Calculated properties

crystal & case & theory & remark & net Ir growth per cycle (100 °C) [atoms/nm²] & net Ir growth per cycle (200 °C) [atoms/nm²] & net Ir growth per cycle (300 °C) [atoms/nm²] \\
\hline
thermal ALD of Ir on Ir(100) from Ir(CH2CHCH2)3, then CH3OH & doses: 10 Pa for 2 s then 100 Pa for 10 s, with 5 s purges & a mean-field microkinetic model on RPBE//rev-vdW-DF2 (worse than guessing on published processes) & this model missed its lab check; the model has no sink for the precursor's carbon, so any that stays limits growth; no growth of Ir; that may be false, as this functional puts deposition too far uphill & 0.00 & 0.00 & 0.00 \\